DFT results

Task: estimate the r2SCAN result for an In atom (bonded to 5 O; 3.41 Å from the defect) at interstitial H (charge +1; as a hydroxyl; nearest metals Ga at 2.5 Å, In at 2.8 Å, In at 2.9 Å, In at 3.0 Å and In at 3.0 Å) in amorphous InGaZnO4 of low density (4.75 g/cm³) (remark: not checked against measurements; a learned potential made the glass; includes a lasting rearrangement of the glass; without the cell's charged background, about 0.2 eV higher per unit of positive charge; with the core hole its sign may differ).
Answer: initial-state contribution to the In 1s binding energy shift from the average over In atoms in the defect-free film -0.31 eV and initial-state In 1s core-level binding energy shift relative to the same atom in the defect-free structure 0.10 eV